DFT results

| formula | symmetry | case | functional | remark | mean κ_lat (T = 300 K) [W/m-K] | κL along the c axis at room temperature [W/m-K] | isotropic average of the lattice thermal conductivity tensor at room temperature in the absence of isotopic disorder [W/m-K] |
|---|---|---|---|---|---|---|---|
| Cd₂SeS | P-4m2 | 3/3 superlattice | r2SCAN | doubtful: the k-mesh, or the interpolation on it, may be too coarse | 7.138 | 6.170 | 7.322 |